## wurtzite-derived MnGeN2, Sb_Ge defect, 1 out of 8
r²SCAN results
a-axis lattice constant: 5.468 Å
b: 6.666 Å
unit cell dimension c: 5.325 Å
average distance from the impurity site to the 4 nearest atoms: 2.098 Å
volume change per atom: 2.487 %

## Sr3NbAl2O9 in #164
DFT-LDA results
DOS near E_F (about ±0.4 eV): 0.342 states/eV per atom

## Sc3TiFe8 in #160, neutral V_Sc defect (next to 12 Fe, 1 Sc and 3 Ti), 36-atom supercell, elemental reference states
GGA-PBEsol results
remark: doubtful
energy of formation: 3.73 eV

## La3NOS2 in #12
N12 results
remark: doubtful: it includes the strain energy of another functional's geometry
formation energy from the elements: -2.30 eV atom⁻¹

## BiSF in #156, isolated sheet, 1L
r2SCAN+rVV10 results
theoretical smallest direct gap: 2.491 eV

## LiScPb2O6 in R3, In substituting for Pb (site 1 of 2), 12.5% In
r²SCAN results
a-axis lattice constant: 5.447 Å
unit cell dimension c: 14.61 Å
average distance from the impurity site to the 6 nearest atoms: 2.184 Å
volume change per atom: -0.307 %

## HgZn3Te4 in Pmn21, Ag substituting for Hg, 1 in 4
r²SCAN results
a-axis lattice constant: 8.715 Å
b: 7.595 Å
unit cell dimension c: 7.216 Å
average distance from the impurity site to the 4 nearest atoms: 2.770 Å
volume change per atom: -0.916 %

## Pd5Ag4Zn in P4/mmm, (110) surface, 8.0 Å film
GGA-PBEsol results
surface energy: 1.49 J/m2

## TlCuS in P4/nmm
MVS results
directional harmonic mean hole mass ⟨1/m_h*⟩⁻¹: 0.514 m0

## HfZrSe3Te in #12
HSE06+D3 results
a-axis lattice constant: 13.10 Å
b: 7.615 Å
unit cell dimension c: 9.139 Å
mass per unit volume: 6.415 g cm⁻³
average nearest-neighbor distance ⟨d_NN⟩: 2.701 Å
∠(a, c) of the conventional cell: 133.9 degrees

## graphite (C) in P63/mmc, Cl substituting for C (site 2 of 2), 2.78% Cl
HSE results
theoretical energy of the lowest unoccupied state relative to the highest occupied state: 0.000 eV

## (010)-oriented ScIn4N5 surface in #8, 5.3 Å thick film
HSE results
theoretical energy band gap: 1.46 eV

## Mo3As2P in #155
GGA-PBEsol results
volume: 15.3 Å³/atom

## In6Ga2P2As5Te in #156, dopants far apart
DFT-LDA results
remark: doubtful: it includes the strain energy of another functional's geometry
pair interaction energy E_int (negative values indicate attraction): 0.272 eV

## Cu3Au-type PdCu3, As_Cu defect, dopant: As, 3.7%
HSE results
DOS near E_F (about ±0.4 eV): 0.213 states/eV per atom

## (101)-oriented Nb3Pd2 surface in #139, 11.0 Å thick film
GGA-PBEsol results
surface energy: 2.56 J/m2